Calculated properties

DFT-r2SCAN predicts that CaMgO2 (#166) has a volume per atom of 11 Å3/atom.
optB88-vdW predicts that As2CdK4 (#166) (at p = 6 GPa) has an electron effective mass m* of 0.26 m_0.
DFT-PBEsol gives MoCuNi2 (I4/mmm) an average DOS within approximately ±0.2 eV of the Fermi level of 1.109 states/eV per atom, an avg. Fermi velocity vF of 1.953 10⁵ m/s, a modulus of rigidity (Hill average) of 72.23 GPa, an E_VRH of 196.9 GPa, an elastic constant C11 of 282.4 GPa and an elastic constant C12 of 211.1 GPa.
DFT-PBEsol gives As2LuNaO7 (#5) a bulk modulus K of 83 GPa.
DFT-r2SCAN predicts that ordered In0.2Al0.8As0.4Sb0.6 (#8) (under uniaxial strain of +2% in the [010] direction) has a volume per atom of 28 Å3/atom.
DFT-PBEsol predicts that ordered Hg0.375Cd0.625S0.625Se0.375 (#156) has a min. optical phonon freq. at Γ (imag. as negative) of 14.98 1/cm.
DFT-r2SCAN predicts that ordered Ti0.25Hf0.25Zr0.5 (#123) has an in-plane ρλ product of 6.537 10⁻¹⁶ Ω m² and a ρλ product along [001] of 6.451 10⁻¹⁶ Ω m².
DFT-HSE06 gives ordered LaZnAl0.5Ga0.5 (#8) a volume per atom of 23 Å3/atom.
r2SCAN+rVV10 predicts that rhombohedral graphite (C) (R-3m) (+1.12% shear strain between [1-100] and [11-20]) has a min. optical phonon freq. at Γ (imag. as negative) of 881.8 1/cm.
DFT-r2SCAN gives AlRuTi (#107) ([110], [001] shear strain component = +2.25%) a mean nearest-neighbour distance of 2.583 Å, a smallest first-neighbour distance of ruthenium of 2.579 Å and a distance from ruthenium to the furthest atom in its first coordination sphere of 2.642 Å.
DFT-r2SCAN predicts that RuIn3 (P42/mnm) (+2% biaxial strain in the (110) plane, other dimensions held) has a strain energy Es of 11.56 meV atom⁻¹ and an average in-plane stress (tensile positive) of 3.919 GPa.
HISS predicts that Pt2S5SeTi (#156) has a calculated minimum direct band gap of 1.271 eV.
r2SCAN+D3(BJ)-ATM predicts that NaIrS2 (R-3m) has a directionally averaged hole effective mass (harmonic mean) of 0.928 m_0.
DFT-r2SCAN gives C6Si3Ta2Ti (#156) ([0001], [11-20] shear strain component = +1.2%) a min. optical phonon freq. at Γ (imag. as negative) of 51.09 1/cm.
DFT (LDA) gives MgN2Sn (#8) an electron effective mass m* of 0.11 m_0.
SevenNet-0 (machine-learned potential) predicts that HfP2Sc (#123) has an elastic constant C44 of 32.73 GPa, a ν_VRH of 0.312, a polycrystalline longitudinal sound velocity of 5.516 km s⁻¹, a polycrystalline transverse sound velocity of 2.882 km s⁻¹ and a θD from the mean sound velocity of 364.5 K.